DFT results

| Formula | Symmetry | System | Method | Remark | Result |
|---|---|---|---|---|---|
| Ca and Sn co-doped wurtzite AlN (4.17% and 4.17% of cation sites, respectively) | - | cell and ions relaxed to zero stress, single Al44Ca2Sn2N48 SQS cell | r2SCAN | - | longitudinal sound velocity v33^D 10.35 km s⁻¹ |
| Al | #225 | Be_Al at the (111) intrinsic stacking fault | r2SCAN (VASP) | not checked against measurements | E_seg at the site nearest the fault plane, negative for binding 0.042 eV; segregation energy at the lowest-energy site near the fault (negative = bound) -0.006 eV |
| a-InGaZnO4 (cooling rate 270 K/ps) | - | Ga atom (bonded to 5 O at 1.87 to 2.04 Å), defect-free, melt-quenched sample 4 | HSE06 on r2SCAN geometries | such values missed their lab check; a learned potential made the glass; the sign means little, as η is near 1 | ⁷¹Ga QCC (C_Q) 10.3 MHz |
| first transition state in the aqueous cleavage of the Al-O bond of Al(OH)2(H2O)-OSi(OH)3 (a cluster model of a silicate of Al) by HF2⁻ with NH4⁺ | - | 3 further explicit waters, etchant at 1 mol/L, its parts already together, a path on which the metal first binds the new group; at this point: Al-F forms and H transfer | B3LYP-D4/C-PCM | - | Al–O distance to the leaving group 1.749 angstrom; imag. freq. (abs. value) 134 cm-1; forming Al–F bond distance 2.606 angstrom; angle θ between the incipient bond and the bond to the leaving group (LG) 81 degrees |
| non-crystalline In-Ga oxide of metal composition In:Ga = 1:5 | - | In atom (neighbours O at 2.10, 2.12, 2.18, 2.20, 2.26 and 2.38 Å; nearest metal Ga at 2.95 Å; 4.54 Å from the defect) at an O vacancy holding one H (charge 0; as H on metal; the missing O was bonded to 3 Ga; nearest metals Ga at 1.7 Å, Ga at 1.8 Å, Ga at 2.2 Å, Ga at 3.4 Å and Ga at 3.5 Å) | r2SCAN | not checked against measurements; a learned potential made the glass; it may ionize in a larger cell; this method's Ga and In couplings were 30 to 70% too small in two measured radicals; the isotropic part lacks core polarization; this form is never the stable one in HSE06 | ¹¹⁵In isotropic hyperfine coupling constant 104 MHz; ¹¹⁵In HFCC (smallest-magnitude principal component) 104 MHz; second-strongest principal hyperfine coupling to the indium-115 nucleus 104 MHz; largest-magnitude principal value of the ¹¹⁵In hyperfine tensor 106 MHz |
| ruthenium (0001) surface, bare before adsorption, with 4.0 × 10¹⁴ O atoms/cm² adsorbed | - | 0.76 nm² supercell | r2SCAN+rVV10 | from a provisional projection | ICOHP_avg,before of retained Ru–Ru back bonds for surface Ru that ends up bonded to 1 added O -1.57 eV; average back-bond ICOHP to Ru after surface modification (unbroken bonds, surface Ru with 1 added O) -1.46 eV |
| H/Si(100)-(2×1) (1 ML, one H per dimer atom) | - | reacted XeF2 (split into Xe (with no bond to the surface) and 2 × F (on Si)), surface concentration Γ = 0.85 nm⁻² | r2SCAN on r2SCAN+rVV10 geometries | other products may be lower | change in vacuum level on adsorption (after minus before) 0.22 eV |
| the gas-phase dissociative ionization e⁻ + AlH(NCO) → Al(NCO)⁺ + H + 2 e⁻ | - | - | B2GP-PLYP-D3(BJ)//ωB97X-D3(BJ) | not checked against measurements | thermochemical threshold at 0 K 10.56 eV |
| amorphous In-Ga-Zn-O (In:Ga:Zn = 3:1:1) | - | O atom (bonded to 4 In; 3.07 Å from the defect) at interstitial H (charge +1; as a hydroxyl; nearest metals In at 2.5 Å, Zn at 2.6 Å, In at 2.8 Å, In at 2.8 Å and Zn at 2.8 Å) | HSE06 on r2SCAN geometries | such values missed their lab check; a learned potential made the glass; includes a lasting rearrangement of the glass | C_Q(¹⁷O) 3.70 MHz |
| adjacent top–bottom Se vacancy pair in free-standing monolayer 1T-PtSe2 | - | - | r2SCAN+rVV10 | such values missed their lab check | E(1+/0) - E_VBM 0.20 eV; E_CBM - E(1+/0) 1.37 eV; Fermi-level position of the +1/0 charge-state transition, with the vacuum level as zero -5.75 eV; E(0/1-) - E_VBM 1.27 eV; E_CBM - E(0/1-) 0.30 eV; Fermi-level position of the 0/-1 charge-state transition, with the vacuum level as zero -4.68 eV |
| methylated amorphous SiO2 (a model of SiOCH), with 2.8 Si-CH3 and 1.4 OH per nm² | - | bis(ethylcyclopentadienyl)ruthenium adsorbed on a full inhibitor layer of 1,3-diisopropylimidazol-2-ylidene (bound by IiPr + H* → C9H17N2*; 0.7 per nm²), 1.45 nm² cell, gas at 10 Pa | transition-state theory on r2SCAN+rVV10 | not checked against measurements; one patch of a glass that a learned potential made; the slab may have a lower form; with estimated vibrations | log₁₀ of the equilibrium fractional surface coverage of the undissociated molecule at 250 °C, reactions excluded -7.0 |
| adlayer of iPr-amd on Cu(111) | - | 1.41 nm² cell, iPr-amd: N,N'-diisopropylacetamidinate | optB88-vdW//rev-vdW-DF2 | not checked against measurements | average formation energy per adsorbate at a coverage of 0.7 nm⁻², relative to gas-phase CH4, NH3 and H2 5.78 eV; average formation energy per adsorbate at a coverage of 1.4 nm⁻², relative to gas-phase CH4, NH3 and H2 5.68 eV; average formation energy per adsorbate at a coverage of 2.1 nm⁻², relative to gas-phase CH4, NH3 and H2 6.22 eV |
| TiN(100) (clean surface) | - | surface Ti atom (bonded to 5 N, and to N of the adsorbate; level with the adsorbate-free surface's top heavy atom; one of 3 alike) beside reacted Sn(NMe2)4 (split into C6H18N3Sn (on Ti) and C2H6N (on Ti)), surface concentration Γ = 0.86 nm⁻² | r2SCAN ΔSCF on r2SCAN+rVV10 geometries | its lab check passed, but had no case like this; other products may be lower | Ti 2p3/2 core-level shift with respect to the substrate line 0.34 eV; initial-state contribution to the Ti 2p3/2 core-level shift relative to the substrate peak 0.45 eV; Ti 2p3/2 final-state shift vs. the substrate line -0.11 eV |
| the transition state of the gas-phase silylation ZnCl2 + SiH4 → Zn(SiH3)Cl + HCl | - | singlet path | ωB97X-D3(BJ) | - | unsigned imaginary frequency νi 1123 cm-1; r(Zn–H) for the extra bond linking the two reactants 1.76 angstrom; Zn-H Mayer bond order (extra bond between the reactants) 0.21; Hirshfeld group charge Q of the atoms originating from the first reactant -0.05 e |
| amorphous In-Ga-Zn oxide (In:Ga:Zn = 2:1:1) | - | 11 O atoms (those within 4 Å of the defect) at an O vacancy (charge 0; the missing O was bonded to 3 In; nearest metals In at 1.7 Å, In at 1.9 Å, In at 2.3 Å, In at 3.1 Å and Ga at 3.3 Å) | r2SCAN | not checked against measurements; a learned potential made the glass | average defect-induced change in the initial-state O 1s binding energy of the same atoms 0.07 eV |
| clean (110) surface of molybdenum | - | surface Mo atom (bonded to 10 Mo, and to 2 Cl of the adsorbate; 0.1 Å above the adsorbate-free surface's top heavy atom) beside reacted InCl3 (split into In (on Mo) and 3 × Cl (on Mo)), surface concentration Γ = 0.89 nm⁻² | r2SCAN on r2SCAN+rVV10 geometries | other products may be lower | ground-state q_Bader(Mo) 0.24 e; Bader charge on Mo in the core-hole state, including the charge of the hole -0.17 e |